Computed values

| Compound | Space group | System | Theory | Remark | Result | measured |
|---|---|---|---|---|---|---|
| Cu5 Ga7 Sc1 | C2 | neutral C at an interstitial site, 26-atom simulation cell | HSE06 | - | electronic DOS in a window of about ±0.4 eV centered on the Fermi energy 0.215 states/eV per atom | - |
| (101)-oriented Mo1 Ti4 surface | I4/m | 8.7-Å-thick slab | HSEsol | doubtful: it includes the strain energy of another functional's geometry | E_surf 2.42 J m-2 | - |
| (0001)-oriented copper germanide surface | P6₃/mmc | 12.5-Å-thick slab | PBEsol | - | E_vac − E_F 4.76 eV | Cu3Ge (Pmmn): work function 4.47 eV (epitaxial film on sapphire, average value, Kelvin probe force microscopy) |
| Pb1 S5 Sn4 | I4 | neutral antisite S on the Sn sublattice, 30-atom supercell, referenced to the pure elements | r2SCAN | doubtful: the cells may differ in a second way, such as a distortion that only some of them made, so their differences needn't come from the stated change | formation energy E_f 0.73 eV | - |
| (001)-oriented Al1 Mn1 Si1 surface | P4/nmm | 11.4-Å-thick slab | MS-B86bl | - | calculated electronic band gap 0.00 eV | - |
| HgAl2Se2Te2 | C2 | - | PBEsol | - | calculated electronic band gap 1.09 eV | - |
| Al3 As5 In5 P3 | Pm | neutral antisite As on the P sublattice (next to 3 Al and 1 In), 32-atom simulation cell | HSE06 | - | calculated maximum gap around the Fermi energy 1.524 eV; calculated HOMO-LUMO energy gap ΔE_HL 1.524 eV | - |
| (110)-oriented In3 N1 P2 surface | Cmc2₁ | 11.5-Å-thick slab | HISS | - | calculated smallest valence-to-conduction band gap at the same k-point 1.902 eV | - |
| (101)-oriented zinc silicate surface | I-42m | 8.1-Å-thick slab | r2SCAN | - | E_surf 0.80 J m-2 | - |
| Rh3Cu | C2/m | neutral Rh vacancy (site 2 of 3), 32-atom cell, Cu-rich | HSE06 | doubtful: it includes the strain energy of another functional's geometry | formation energy E_f 1.61 eV | - |
| (110)-oriented vacancy-ordered double perovskite rubidium hexabromopalladate surface | Fm-3m | 14.6-Å-thick slab | r²SCAN+D3(BJ)-ATM | - | E_surf 0.20 J m-2 | - |
| C2 Mn3 Pt1 V2 | Cm | - | AM05 | doubtful | magnetic moment per atom 0.50 μB/atom | - |
| La1 P1 Te1 | - | thin (010)-oriented layer, ~8 Å thick, indexed on the ordered crystal's axes, outermost Te replaced by Se | SCAN+rVV10 | - | calculated smallest valence-to-conduction band gap at the same k-point 0.237 eV | - |
| rock-salt BaO | Fm-3m | P substituting for O, 1 in 16 | r²SCAN+D3(BJ) | - | net spin magnetization integrated over the cell 1 Bohr magnetons; maximum spin magnetic moment on a single atom 0.578 Bohr magnetons | - |
| As1 Sc4 Se4 | I4/m | - | r²SCAN+SOC | - | volume per atom 22.5 Å^3/atom | - |
| Fe3 Ge1 | Fm-3m | Pt at the Ge position, 1-in-8 replacement | PET-OMat-S (machine-learned potential) | - | substitutional energy 0.55 eV | - |